r²SCAN, calibrated predicts that monoclinic Cu₅Sn₂Te₇ (space group C2) (element: Sn) has a tin-119 chemical isomer shift of 2.18 mm/s.
r²SCAN, calibrated predicts that orthorhombic Pt₃Sn₂ (space group Cmcm) (element: Sn) has a tin-119 chemical isomer shift of 1.58 mm/s.